r2SCAN+D3(BJ) run on ScOBr in Pmmn, no. 59, free-standing 2D crystal, 2L finished: VBM depth below vacuum = 7.61 eV
r2SCAN run on CrTi2Zr2N5 in R3m, no. 160, neutral vacant Ti site (site 1 of 2), 40 atoms per supercell, pure elements as reference finished: ΔEf = 3.53 eV
PBEsol run on ZnCdTaN3 in C2/m finished: mean atomic volume = 11.5 Å3/atom
GFN1-xTB (tight binding) run on W3TaS2Se6 in Pmm2, no. 25 finished: D(E) averaged from about 0.4 eV below to about 0.4 eV above EF = 0.406 states/eV per atom
rev-vdW-DF2 run on Cd3PbSSe3 in Pmm2, no. 25, neutral Se antisite on the Pb site, 32 atoms per supercell finished: computed largest energy gap near the Fermi level = 0.977 eV, computed energy gap between occupied and unoccupied states = 0.977 eV
PBEsol run on CrW, (001) surface slab, ≈13-Å-thick layer, film plane {110} in the underlying cubic frame, outermost Cr exchanged for V finished: D(E) averaged from about 0.2 eV below to about 0.2 eV above EF = 0.830 states/eV per atom
MGGAC run on irarsite (IrAsS) in P2_13, no. 198 finished: computed band gap = 2.21 eV
HSE06 run on SrCaAg in C2/m, (110) surface, 12.1 Å film finished: D(E) averaged from about 0.2 eV below to about 0.2 eV above EF = 0.649 states/eV per atom